First-principles data

Y5PtAu2 [Pbam], 197Au Mössbauer spectrum
functional: DFT (r2SCAN)
quadrupolar splitting for Au: -3.40 mm/s
electric field gradient Vzz at Au: -28.9 ×10²¹ V/m²
ηQ(Au): 0.83

Mg8Ir2Ga [#12], 193Ir Mössbauer effect
functional: DFT (r2SCAN)
quadrupolar splitting for Ir: -1.10 mm/s
electric field gradient Vzz at Ir: -7.12 ×10²¹ V/m²
ηQ(Ir): 0.08

Y6Rh5Au [Cmmm], 197Au Mössbauer spectrum
functional: DFT (r2SCAN)
quadrupolar splitting for Au: 0.14 mm/s
electric field gradient Vzz at Au: 1.25 ×10²¹ V/m²
ηQ(Au): 0.38

NiRh9Ir2 [P4/mmm], 193Ir Mössbauer spectrum
functional: DFT (r2SCAN)
quadrupolar splitting for Ir: -0.11 mm/s